DFT results

At the DFT-PBEsol level, trigonal LaO3Y (P3m1) (1/1 superlattice) (remark: doubtful) shows a hole eff. mass (directional harmonic avg.) of 1.133 m_0.

At the DFT-PBEsol level, Mg2CdZnSe2S2 (C2/m) (2 + 2 superlattice) shows a hole eff. mass (directional harmonic avg.) of 0.448 m_0.

At the DFT (LDA) level, CdMgZn2S4 (P3m1) shows a hole eff. mass (directional harmonic avg.) of 0.490 m_0.

According to DFT-PBE, hexagonal CuF2Li (P63/mmc) (remark: doubtful) has a hole eff. mass (directional harmonic avg.) of 7.139 m_0.

At the mBJ level, monoclinic Cd3Se2Te2Zn (Pm) shows a hole eff. mass (directional harmonic avg.) of 0.388 m_0.

At the DFT-PBEsol level, Zn2AlInP2S2 (R3m) (2 + 2 superlattice) shows a hole eff. mass (directional harmonic avg.) of 0.308 m_0.

According to DFT-PBEsol, orthorhombic GeHf2O8Si (Cmmm) has a hole eff. mass (directional harmonic avg.) of 1.675 m_0.

According to DFT-PBE, monoclinic S3SnTeZr (P21) (4/4 superlattice) has a hole eff. mass (directional harmonic avg.) of 3.337 m_0.

According to DFT-PBE, Mg4SiGe (P4/nmm) (2 + 2 superlattice) (remark: doubtful: the gap is so narrow that the bands may be inverted) has a hole eff. mass (directional harmonic avg.) of 0.159 m_0.

At the DFT-PBE level, rhombohedral Li2NbO6Ta (R3) (1/1 superlattice) shows a hole eff. mass (directional harmonic avg.) of 2.136 m_0.

According to AM05, monoclinic GaInN3Sc (Pm) (1/1 superlattice) (remark: doubtful) has a hole eff. mass (directional harmonic avg.) of 0.745 m_0.

At the DFT-r2SCAN level, In2IBr (C2/m) (2 + 2 superlattice) shows a hole eff. mass (directional harmonic avg.) of 0.323 m_0.

At the DFT-r2SCAN level, cubic Cl6KTeTl (F-43m) (1/1 superlattice) shows a hole eff. mass (directional harmonic avg.) of 2.268 m_0.

At the DFT-PBE level, orthorhombic BrClPb (Cmmm) (1/1 superlattice) shows a hole eff. mass (directional harmonic avg.) of 1.130 m_0.

According to DFT-PBEsol, Zn4Se2TeS (Pm) (1 + 1 superlattice) has a hole eff. mass (directional harmonic avg.) of 0.267 m_0.

At the DFT (LDA) level, orthorhombic ordered Ta0.5Nb0.5N (Imm2) (1/1 superlattice) shows a hole eff. mass (directional harmonic avg.) of 0.166 m_0.